Computed values

## SbOSe (space group C2/m, No. 12)
r2SCAN+rVV10 results
magnetic moment: 0.00 μB/atom